First-principles data

compound & space group & system & method & remark & result & lab value \\
\hline
ZrGeN2 & R-3m & - & MACE-MPA-0 (machine-learned potential) & - & volume 13.6 Å^3/atom & - \\
CsPbI3 & I4/mcm & +1.2% uniaxial strain along [100] & PBE+D3 & - & CBM effective mass 0.18 mₑ & - \\
MgScGaO$_4$ & R3m, no. 160 & - & TPSS & - & CBM effective mass 0.40 mₑ & - \\
AgAsPCl & Pm, no. 6 & at 1.5 GPa & DFT (PBE) & - & volume 20.6 Å^3/atom & - \\
α-mercuric sulfide & - & -2% biaxial strain in the (0001) plane & PBE+D3(BJ) & - & cell parameter a 4.082 Å; c 9.642 Å; calculated density 8.330 g/cm³; average distance from each atom to its closest neighbor 2.417 Å; minimum first-shell coordination distance d$_{min}$ of Hg 2.417 Å; maximum first-shell Hg–neighbour separation r$_{max}$ 2.417 Å & unstrained HgS (cinnabar, P3121): a = 4.15, c = 9.51 Å; unstrained HgS (trigonal, red, P3121): density 8.1 g/cm³ (293 K) \\
K$_2$ReF$_4$Cl$_2$ & P4/mmm, no. 123 & at 4.5 GPa & DFT (PBE) & - & volumetric change -18.70 % & - \\
ordered Zr$_{0.5}$Hf$_{0.5}$O$_2$ & P$\bar{4}$m2, no. 115 & +1% biaxial strain in the (001) plane & DFT (PBE) & without LO-TO splitting & highest phonon wavenumber at q = 0 (without LO–TO splitting) 620 1/cm & - \\
CoNi2Cu & C2/m & -1% biaxial strain in the (001) plane & DFT (PBE) & - & net magnetization 0.69 Bohr magnetons per atom & - \\
zirconium(IV) sulfide & - & sheet, on the lattice of TiS2 & DFT-LDA & - & lowest optical phonon frequency at Γ (imaginary shown as negative) 158.8 1/cm & - \\
NiCuAl4 & P4/mmm & - & WC & - & density of states N(E) averaged over approximately E$_F$ ± 0.2 eV 0.342 states/eV per atom & - \\
α-MoO3 & Pnma & - & r²SCAN+rVV10 & doubtful: it includes the strain energy of another functional's geometry & ΔE (vs. P21/m phase) -0.05 meV per atom & - \\
ordered Sn$_{0.5}$Si$_{0.5}$C & R3m, no. 160 & - & DFT (PBE) & - & lowest optical phonon frequency at Γ (imaginary shown as negative) 117.7 1/cm & - \\
ordered W$_{0.25}$Mo$_{0.75}$N & P$\bar{6}$m2, no. 187 & +2.25% shear strain between [11-20] and [1-100] & DFT (PBE) & - & average distance from each atom to its closest neighbor 2.154 Å; minimum first-shell coordination distance d$_{min}$ of N 2.131 Å; maximum first-shell N–neighbour separation r$_{max}$ 2.261 Å & - \\
BaCuF4 & Cmc21 & +1.5% biaxial strain in the (001) plane & MACE-MPA-0+D3(BJ) (machine-learned potential) & - & strain energy 1.320 meV per atom; average in-plane stress (σ$_{xx}$ + σ$_{yy}$)/2 (tensile > 0) 0.922 GPa & - \\
SnCdTe$_2$ & R$\bar{3}$m, no. 166 & - & MACE-MPA-0 (machine-learned potential) & - & volume 30.7 Å^3/atom & - \\
La$_2$Mn$_2$I & P$\bar{6}$m2, no. 187 & +4.5% shear strain between [1-100] and [0001] & DFT (PBEsol) & doubtful & average distance from each atom to its closest neighbor 2.769 Å; minimum first-shell coordination distance d$_{min}$ of I 3.338 Å; maximum first-shell I–neighbour separation r$_{max}$ 3.515 Å & - \\
HfTaMoC$_3$ & P$\bar{3}$m1, no. 164 & P-3m1 order with 33% unlike pairs & DFT (r2SCAN) & - & volume 11.3 Å^3/atom & - \\
Na$_2$TaNbO$_6$ & Amm2, no. 38 & +1.6% uniaxial strain along [010] & DFT (PBE) & - & volume 12.8 Å^3/atom & - \\
Ru$_3$PtVSi$_5$ & P4mm, no. 99 & - & DFT (r2SCAN) & - & E$_f$ -0.45 eV atom⁻¹ & - \\
TiSi$_2$O$_6$ & C222, no. 21 & -2% biaxial strain in the (001) plane & rigid-ion Morse (force field) & - & strain energy 4.675 meV per atom; average in-plane stress (σ$_{xx}$ + σ$_{yy}$)/2 (tensile > 0) -2.430 GPa & - \\
ordered Ga$_{0.5}$Al$_{0.5}$N & P3m1, no. 156 & P3m1 order with 12% unlike pairs & DFT (PBEsol) & - & volume 10.9 Å^3/atom & - \\
Ge$_3$Ga$_2$Te$_6$ & R3m, no. 160 & +2% biaxial strain in the (0001) plane & rev-vdW-DF2 & - & density of states N(E) averaged over approximately E$_F$ ± 0.4 eV 0.345 states/eV per atom; strain energy 5.186 meV per atom; average in-plane stress (σ$_{xx}$ + σ$_{yy}$)/2 (tensile > 0) 1.522 GPa & - \\
SnGeS$_2$Se$_2$ & Pm, no. 6 & - & PBE+D3(BJ) & without LO-TO splitting & highest phonon wavenumber at q = 0 (without LO–TO splitting) 328 1/cm & - \\
LiTlMn$_4$O$_{10}$ & Pm, no. 6 & - & PBE+U & - & volume 12.7 Å^3/atom & - \\